Compound & Space group & Theory & Reflectivity (450 nm) [%] & Reflectivity (550 nm) [%] & Reflectivity (633 nm) [%] & Reflectivity (650 nm) [%] \\
\hline
Zn$_{2}$MgSr$_{2}$ & P4/mbm & r²SCAN & 56 & 52 & 71 & 72 \\
Au$_{4}$SrSi & Cmcm & r²SCAN & 59 & 64 & 68 & 69 \\
Ag2SnAsTe4 & P2/m & r2SCAN+rVV10 & 66 & 66 & 67 & 66 \\
SrRuRhGe2 & I-4m2 & r²SCAN & 44 & 43 & 45 & 45 \\
InZr$_{2}$Hf & P4/mmm & r²SCAN & 54 & 55 & 59 & 59 \\
Ca$_{2}$N & P-3m1 & r2SCAN+rVV10 & 21 & 19 & 15 & 14 \\
ZnIr$_{2}$Zr$_{2}$ & Immm & r²SCAN & 46 & 41 & 50 & 52 \\
Ni$_{3}$TaSe$_{4}$ & P-43m & r²SCAN & 34 & 25 & 19 & 18 \\
CaAg$_{2}$Cs$_{3}$Cl$_{9}$ & P-3m1 & r2SCAN+rVV10 & 2 & 12 & 13 & 10 \\
RhZrMg & Pnma & r²SCAN & 47 & 50 & 48 & 49 \\
NdCr$_{2}$Si$_{2}$ & I4/mmm, tetragonal & r²SCAN & 45 & 51 & 51 & 49 \\
SnIn$_{2}$Sr$_{3}$ & Cmmm & r²SCAN & 58 & 51 & 66 & 67 \\
Ta$_{2}$InS$_{4}$ & Imm2 & r²SCAN & 32 & 31 & 29 & 29 \\
Ga$_{2}$In$_{4}$Ca & Cmmm & r²SCAN & 75 & 75 & 76 & 76 \\
Mg$_{2}$CaSr$_{2}$ & P4/mbm & r²SCAN & 67 & 79 & 82 & 83 \\
RuCo$_{3}$Mn$_{4}$ & Pmmm & r²SCAN & 56 & 50 & 45 & 45 \\